Calculated properties

Task: estimate the r2SCAN+rVV10 result for a shorted capacitor of polar (Pca21) Hf0.5Zr0.5O2 (001) between RuAl(110) electrodes (8 cation planes thick, ordered alloy, CsCl-type RuAl strained to fit the film, abrupt single-domain model, polarization counted from cubic fluorite, with 1/2 N added for each outermost cation at its top interface, polarized away from the top interface, at the interface that the polarization points away from) (remark: not checked against measurements).
Answer: 2D density of Zr(film)···Al(electrode) close contacts 5.0 per nm², minimum Zr(film)–Al(electrode) interatomic distance d_min 2.98 angstrom, mean interfacial bond length between film Zr and electrode Al 3.24 angstrom, 2D density of Hf(film)···Ru(electrode) close contacts 6.3 per nm², minimum Hf(film)–Ru(electrode) interatomic distance d_min 2.99 angstrom and mean interfacial bond length between film Hf and electrode Ru 3.39 angstrom